Calculated properties

Task: estimate the PBEsol result for In4GaPAs4 (I4mm).
Answer: ΔEf -0.04 eV per atom